rev-vdW-DF2 run on p(2×2) asymmetric-dimer phase of bare Si(100), band of the antisymmetric C-H stretch of CH3 bonded to N (the lower in wavenumber of 2 such; one mode per cell) at the reacting site after the step Hf(NEtMe)4 → Hf(NEtMe)3* + NEtMe*, computational cell 1.2 nm² in area (remark: the product may have lower forms) finished: harmonic normal-mode frequency = 2922 cm^-1